| Compound | Space group | Case | Method | Bader charge on Pd for defect charge state q = +1 [e] | Bader charge on Pd for defect charge state q = 0 [e] |
|---|---|---|---|---|---|
| luzonite Ga3AlAs4 | P-43m | Pd interstitial, ordered phase of the alloy | DFT (r2SCAN) | -0.19 | -0.42 |